barium strontium palladium arsenide (BaSrPd4As4) (C2/m), Si_As defect (site 1 of 2), sublattice concentration 1/12 by PBE -> energy of substitution -0.05 eV
In5PAs4 (Cm), V_As[0] defect (site 3 of 4), supercell size: 30 atoms by PBEsol (remark: doubtful) -> net spin magnetization integrated over the cell 0.066 μ_B, largest local spin magnetic moment μ_spin 0.008 μ_B
SiGe (Pmma) by r2SCAN (remark: doubtful: it includes the strain energy of another functional's geometry) -> formation energy 0.02 eV/atom
cesium sodium oxide (CsNa3O2) (C2/m) by PBEsol -> shortest nearest-neighbor distance 2.268 angstrom
P (Cmce), V_P[0] defect, 24-atom cell, chemical potentials of the pure elements by LDA (remark: doubtful: it includes the strain energy of another functional's geometry) -> formation enthalpy 1.59 eV
SnGeO4 (Cmmm), (010) surface, slab thickness = 13.1 Å by r2SCAN (remark: doubtful: it includes the strain energy of another functional's geometry) -> surface formation energy 1.32 J m-2
hafnium vanadium oxide (HfVO4) (Pmn21) by r²SCAN+rVV10 -> largest local spin magnetic moment μ_spin 1.048 μ_B
Fe2CoNi (Pmm2) by PBEsol -> DOS within ~0.4 eV of E_F 1.111 states/eV per atom, DOS spin polarization near E_F -27.80 %, largest local spin magnetic moment μ_spin 2.509 μ_B
intermetallic Co3Fe (Pm-3m), (111) surface, slab thickness = 8.0 Å by PBEsol -> calculated E_g 0.00 eV
L12 Pt3V, (111) surface, slab thickness = 4.5 Å by PBE -> surface formation energy 1.59 J m-2
anti-NiAs-type RhB, S_B defect, sublattice concentration 1/16 by PBEsol -> unit-cell parameter a 3.402 angstrom, lattice constant c 4.077 angstrom, average of the 8 shortest interatomic distances from the doping site 2.276 angstrom, relative change in volume per atom 2.552 %
hafnium niobium titanium carbide (Hf2NbTi2C5) (Imm2), (010) surface, slab thickness = 6.7 Å by r2SCAN (remark: doubtful: it includes the strain energy of another functional's geometry) -> surface formation energy 1.70 J m-2